Within r2SCAN+D4, a 2D sheet of InGaS2 (P6_3mc, #186) (1 ML) is found to have an effective mass of electrons of 0.23 m_e.
Within PET-MAD-S 1.6 (machine-learned potential), Au substituting for Cd (site 1 of 3) in Cd3HgSe4 (P3m1) (1 in 12) is found to have an energy of substitution of 2.22 eV.
Within DFT-PBEsol, the (010) surface plane of In2AlP3 (Cc, #9) (film thickness 10.5 Å) is found to have a VBM depth below vacuum of 5.34 eV.
Within DFT-PBEsol, the (11-20) surface plane of GaVGe2 (P3m1, #156) (film thickness 8.2 Å) is found to have a DOS near EF (about ±0.2 eV) of 0.463 states/eV per atom.
Ge5STe4 (Cm, #8) was studied in DFT-PBEsol (remark: doubtful), where its hole effective mass mh* harmonically averaged over directions equals 0.070 m_e.
A neutral vacant magnesium site in MgZnO2 (P3m1, #156) (pure-element reservoirs, 36-atom supercell) was studied in MACE-MPA-0 (machine-learned potential), where its defect formation enthalpy ΔHf equals 6.54 eV.
Within DFT (r2SCAN), Li substituting for Ni (9-fold site) in YNiAl (P31m) (1 in 9) is found to have an energy of substitution of 1.21 eV.
Within PET-OMAD-S (machine-learned potential), Na2LiCo3O6 (C2/m) is found to have a bulk elastic modulus of 142 GPa.
Within HSEsol, zincblende GaP is found to have a computed band gap of 2.23 eV. Measurements on it find a band gap of 2.26 eV (cubic, 300 K).
Within optB86b-vdW, the (001) surface of SrCuO2 (Cmcm) (4.0 Å film) is found to have an electron affinity of 4.05 eV.
Within RPBE, neutral antisite germanium on the tellurium sublattice (site 3 of 4) in Sn4GeSeTe4 (Cm, #8) (30-site supercell) is found to have a total magnetic moment per cell of 0.000 μ_B and a maximum local spin moment of 0.000 μ_B.
Within HSE06@PBE, the (110) surface plane of zincblende MgSe (F-43m, #216) (film thickness 10.5 Å) is found to have a VBM depth below vacuum of 6.77 eV.